Calculated properties

We ran HSE06-D3//r2SCAN+rVV10 on SiHCl3 adsorbed at the bare (010) face of β-Ga2O3 (associative (non-dissociative) adsorption at 0.73 nm⁻²) (remark: not checked against measurements; the surface is metastable, as it has a lower form; at best metastable, as a reacted form is lower in r2SCAN+rVV10) and found that its adsorption energy (negative if bound) is -2.20 eV.